Calculated properties

Compound; Theory; Remark; Dissociation energy at 0 K [eV]
the gas-phase dissociation As(OMe)⁻ → As + OCH3⁻; ωB97M-V//ωB97X-D3(BJ); not checked against measurements; 2.11